DFT results

Task: estimate the MACE-MPA-0 (machine-learned potential) result for Sn₂Si₇C (space group R3m) (-0.75% (0001) biaxial strain) (remark: without LO-TO splitting).
Answer: highest zone-center phonon 568 cm⁻¹

Task: estimate the r²SCAN result for SrAg₂GaGe (space group I4mm).
Answer: resistivity times mean free path, ρλ (along c) 10.38 10⁻¹⁶ Ω m²

Q: What does rev-vdW-DF2 give for ZrSnS4 (space group P-3m1) (2 + 2 superlattice)?
A: The volume is 22.7 Å³ per atom.

Q: What does HSE06 give for GaBP₂ (space group P3m1) (+3% (0001) biaxial strain)?
A: The computed band gap is 0.97 eV.